First-principles data

tetragonal Ba2AsH (P4/nmm, no. 129) by mBJ -> directionally averaged hole effective mass (harmonic mean) 0.554 m_0
KNa3Cu4S4 (C2/m) by PBEsol (remark: doubtful: the gap is so narrow that the bands may be inverted) -> directionally averaged hole effective mass (harmonic mean) 0.171 m_0
SrCaY4O8 (F-43m) by BLYP -> directionally averaged hole effective mass (harmonic mean) 1.666 m_0
trigonal CsAgSnCl6 (P312, no. 149) by PBEsol (remark: doubtful) -> directionally averaged hole effective mass (harmonic mean) 5.052 m_0
SbTeSe (C2/m) by HSE12s (remark: doubtful) -> directionally averaged hole effective mass (harmonic mean) 0.356 m_0
TiO2 (C2/c) by r²SCAN (remark: doubtful) -> directionally averaged hole effective mass (harmonic mean) 2.443 m_0 [measured: TiO2 (anatase, I41/amd): hole mass = 0.8 m_e]
rhombohedral FrKI2 (R-3m, no. 166) by r²SCAN -> directionally averaged hole effective mass (harmonic mean) 1.238 m_0
monoclinic AlB3N2P2 (Cm, no. 8) by LDA (remark: doubtful) -> directionally averaged hole effective mass (harmonic mean) 0.567 m_0
tetragonal GaAl2AsSb2 (I-4m2, no. 119) by TASK -> directionally averaged hole effective mass (harmonic mean) 0.200 m_0
orthorhombic KCuS (Pnma, no. 62) by PBEsol+D3 (remark: doubtful) -> directionally averaged hole effective mass (harmonic mean) 1.100 m_0
rhombohedral Nb2Mo2O11 (R-3m, no. 166) by MS2 (remark: doubtful) -> directionally averaged hole effective mass (harmonic mean) 2.205 m_0
monoclinic PtPdS4 (C2/m, no. 12) by TPSS -> directionally averaged hole effective mass (harmonic mean) 1.768 m_0
tetragonal K2Cu2Si3C (I4mm, no. 107) by rVV10 -> directionally averaged hole effective mass (harmonic mean) 0.714 m_0
hexagonal Sr3CoC3N3 (P63/m, no. 176) by r²SCAN -> directionally averaged hole effective mass (harmonic mean) 3.403 m_0
MgLaCuAs2 (P3m1) by HSE06 -> directionally averaged hole effective mass (harmonic mean) 0.283 m_0
orthorhombic mercury(II) selenide (Pnma, no. 62) by mBJ -> directionally averaged hole effective mass (harmonic mean) 0.731 m_0 [measured: HgSe (zinc blende, F-43m): hole mass = 0.78 m_e (single value)]